We ran PBEsol+U on a hole in rutile SnO$_2$ under strains of −1% and 0% and found that its energy lowering from the delocalized to the self-trapped state is 0.920 eV, its E$_a$ (hopping) is 0.478 eV and its optical trap energy is 2.40 eV.

When a hole in corundum In2O3 is calculated with HSE with exact exchange tuned to Koopmans' condition for each design, the energy lowering from the delocalized to the self-trapped state is 0.425 eV, the E$_a$ (hopping) is 0.154 eV, the optical trap energy is 1.62 eV and the energy retained after loss of the hole is 0.000 eV.